Calculated properties

| Compound | Space group | Case | Theory | Result |
|---|---|---|---|---|
| NbAg3S2TeSe | Cm | under biaxial strain of -1% in the (001) plane | SevenNet-0 (machine-learned potential) | energy relative to the unstrained cell 0.739 meV/atom; mean in-plane stress, positive in tension -0.401 GPa |
| Ga2NAs | P3m1 | +1.5% (11-20) biaxial strain, out-of-plane dimension fixed | DFT-LDA | energy relative to the unstrained cell 5.435 meV/atom; mean in-plane stress, positive in tension 3.639 GPa |
| RuNiSrGe2 | I-4m2 | +3% (001) biaxial strain, out-of-plane dimension fixed | MACE-MPA-0 (machine-learned potential) | energy relative to the unstrained cell 16.49 meV/atom; mean in-plane stress, positive in tension 4.410 GPa |
| Al2NP | P3m1 | under biaxial strain of -0.5% in the (0001) plane | BLYP | energy relative to the unstrained cell 0.523 meV/atom; mean in-plane stress, positive in tension -1.011 GPa |
| VTl2F6 | Fm-3m | uniaxial strain ε = +0.8% along [111] | MACE-MPA-0 (machine-learned potential) | energy relative to the unstrained cell 0.061 meV/atom; uniaxial stress, positive in tension 0.116 GPa |
| Ag2CaBaAs2 | P-3m1 | under biaxial strain of -2% in the (11-20) plane | GGA-PBEsol | energy relative to the unstrained cell 6.906 meV/atom; mean in-plane stress, positive in tension -2.317 GPa |
| SnGe7Si4 | P1 | under biaxial strain of +1.6% in the (001) plane | DFT-LDA | energy relative to the unstrained cell 6.028 meV/atom; mean in-plane stress, positive in tension 2.630 GPa |
| Hg3CdO4 | Pm | under biaxial strain of -2% in the (010) plane | optB86b-vdW | energy relative to the unstrained cell 6.423 meV/atom; mean in-plane stress, positive in tension -3.366 GPa |
| Y3AsTe2 | P-3m1 | +1.5% (0001) biaxial strain, out-of-plane dimension fixed | PET-OMat-S (machine-learned potential) | energy relative to the unstrained cell 5.262 meV/atom; mean in-plane stress, positive in tension 1.944 GPa |
| Zn2STe | P3m1 | +3% [0001] uniaxial strain, lateral dimensions fixed | N12 | energy relative to the unstrained cell 6.873 meV/atom; uniaxial stress, positive in tension 3.381 GPa |
| HfGe2 (hafnium digermanide) | Cmcm | under biaxial strain of -4.5% in the (010) plane | MACE-MPA-0 (machine-learned potential) | energy relative to the unstrained cell 68.67 meV/atom; mean in-plane stress, positive in tension -15.13 GPa |
| Sc3As2S | Immm | under biaxial strain of -1% in the (100) plane | DFT-LDA | energy relative to the unstrained cell 2.500 meV/atom; mean in-plane stress, positive in tension -2.211 GPa |